At the DFT (PBEsol) level, WAlN2 in P3m1, No. 156 (+1.2% (0001) biaxial strain) shows a V/N of 11 Å^3/atom.
At the DFT (r2SCAN) level, HfPtSi2 in Pmc21, No. 26 shows an electronic density of states near the Fermi level (within about 0.2 eV) of 0.441 states/eV per atom.
According to PBEsol+D3(BJ), KI in Fm-3m has an average ε∞ of 3.080, a direction-averaged n(0) of 1.755 and an optical anisotropy Δn (ne − no) of 0.000. As measured, it has an electronic permittivity of 2.62 and a refractive index of 1.673 (average index).
At the DFT (r2SCAN) level, PbReS2Se2 in P3m1, No. 156 shows an electronic density of states near the Fermi level (within about 0.2 eV) of 0.756 states/eV per atom.
At the DFT-LDA level, ordered In0.5Ga0.5Sb in P3m1, No. 156 (-3% (0001) biaxial strain) shows a V/N of 29 Å^3/atom.
At the PET-OMat-S (machine-learned potential) level, ordered Si0.5Sn0.5 in P-6m2, No. 187 shows a Hill shear modulus of 34.64 GPa, a Young's modulus (Voigt–Reuss–Hill average) of 85.20 GPa, an elastic tensor component C11 of 102.8 GPa, an elastic tensor component C12 of 33.61 GPa, an elastic tensor component C13 of 20.01 GPa and an elastic tensor component C33 of 120.4 GPa.
At the GLLB-SC level, HfZrO4 in Pc shows an electron band mass of 2.25 m_0.
According to GLLB-SC, Na2SrSnO4 in P-6m2, No. 187 (ε_[0001] = +0.8%, uniaxial) has a hole effective mass mh* harmonically averaged over directions of 2.869 m_0.